DFT results

Crystal; Symmetry; System; Theory; Remark; Result
TaNi₂Si₂; I4/mmm; -; PBEsol+DMFT; -; "largest lasting moment of a d shell in the paramagnet 0.049 μB; largest instantaneous moment of a d shell 0.944 μB; mass enhancement of the quasiparticles 1.102"
Ag2ZnSiSe2S2; Pc; -; GGA-PBEsol; doubtful; "mean electronic relative permittivity 7.547; long-wavelength refractive index (mean over directions) 2.747"
CrIr₃; Pm-3m; uniaxially strained by +1% along [111]; GGA-PBEsol; -; "density of states within about 0.2 eV of the Fermi level 0.717 states/eV per atom; mean Fermi velocity 5.600 10⁵ m/s; spin polarisation near the Fermi level 40.82 %; largest spin moment on one atom 1.656 μB; energy relative to the unstrained cell 2.850 meV/atom; uniaxial stress, positive in tension 6.693 GPa"
TlRbHgTe; F-43m; -; r²SCAN; -; formation energy -0.57 eV per atom